1. Hf4CN3 (space group Cmmm): r2SCAN lattice parameter along the a axis 6.434 Å, unit cell dimension b 9.085 Å, lattice parameter c 3.209 Å
2. ZrMg4N4 (space group P-43m, #215), Na substitutional on Mg (site 2 of 2), 1 in every 16 substituted: PBE lattice parameter along the a axis 4.958 Å, mean distance between the dopant and its 4 nearest neighbours 2.256 Å, ΔV/V (per-atom volumes) 1.024 %